Calculated properties

Calculations on CrPd3Ti4 in #123 with PBEsol+DMFT yield a max. long-lived d moment (PM state) of 0.405 μB, a highest instantaneous on-site magnetic moment of the d electrons of 1.965 μB and a quasiparticle mass renormalization of 1.300. With PBEsol+DMFT, we obtain for eta-Cu2OTi4 a max. long-lived d moment (PM state) of 0.431 μB and a highest instantaneous on-site magnetic moment of the d electrons of 1.687 μB. Calculations on a neutral missing vanadium atom (site 1 of 2) in ordered VMn2Ge0.5Si0.5 in #123 (supercell of 32 atoms) with PBEsol+DMFT yield a max. long-lived d moment (PM state) of 1.221 μB and a highest instantaneous on-site magnetic moment of the d electrons of 2.239 μB. Calculations on Ca2CoPt3Si4 in P-4m2 with PBEsol+DMFT yield a max. long-lived d moment (PM state) of 0.440 μB and a highest instantaneous on-site magnetic moment of the d electrons of 1.423 μB. Calculations on Nb5Te4 in #87 with PBEsol+DMFT yield a max. long-lived d moment (PM state) of 0.127 μB, a highest instantaneous on-site magnetic moment of the d electrons of 1.748 μB and a quasiparticle mass renormalization of 1.133. Calculations on a free-standing 2D crystal of manganese disulfide (MnS2) in #166 (4-layer stack) with PBEsol+DMFT yield a max. long-lived d moment (PM state) of 2.954 μB and a highest instantaneous on-site magnetic moment of the d electrons of 3.217 μB. With PBEsol+DMFT, we obtain for a neutral Pt vacancy in FePt2Ga in I4/mmm (32-atom cell) a max. long-lived d moment (PM state) of 2.818 μB and a highest instantaneous on-site magnetic moment of the d electrons of 2.953 μB. Calculations on the (010) surface of Nb3Pd in #65 (8.7 Å thick film) with PBEsol+DMFT yield a max. long-lived d moment (PM state) of 0.253 μB, a highest instantaneous on-site magnetic moment of the d electrons of 1.812 μB and a quasiparticle mass renormalization of 1.152. Calculations on CoPd2Ni5 in C2/m with PBEsol+DMFT yield a max. long-lived d moment (PM state) of 1.397 μB, a highest instantaneous on-site magnetic moment of the d electrons of 1.802 μB and a quasiparticle mass renormalization of 2.798. Calculations on ordered Zr0.5Ti2.5O4 in #65 with PBEsol+DMFT yield a max. long-lived d moment (PM state) of 0.170 μB, a highest instantaneous on-site magnetic moment of the d electrons of 1.438 μB and a quasiparticle mass renormalization of 1.321. With PBEsol+DMFT, we obtain for Cl substituting for S (site 2 of 3) in Mo3ReS6Te2 in Pmm2 (16.7% Cl) a max. long-lived d moment (PM state) of 0.061 μB and a highest instantaneous on-site magnetic moment of the d electrons of 1.747 μB. With PBEsol+DMFT, we obtain for Co3Sn4 in #166 a max. long-lived d moment (PM state) of 0.340 μB, a highest instantaneous on-site magnetic moment of the d electrons of 1.428 μB and a quasiparticle mass renormalization of 1.493. Calculations on IrNi3Si2 in Pmc21 with PBEsol+DMFT yield a max. long-lived d moment (PM state) of 0.024 μB and a highest instantaneous on-site magnetic moment of the d electrons of 0.970 μB. With PBEsol+DMFT, we obtain for wolframite-type InVO4 in P2/c a max. long-lived d moment (PM state) of 0.000 μB and a highest instantaneous on-site magnetic moment of the d electrons of 1.453 μB. With PBEsol+DMFT, we obtain for a neutral Fe vacancy in Fe2Ni7 in P-62m (27-atom cell) a max. long-lived d moment (PM state) of 2.644 μB and a highest instantaneous on-site magnetic moment of the d electrons of 2.835 μB. Calculations on I2PdTe in #11 with PBEsol+DMFT yield a max. long-lived d moment (PM state) of 0.014 μB, a highest instantaneous on-site magnetic moment of the d electrons of 0.713 μB and a quasiparticle mass renormalization of 1.011.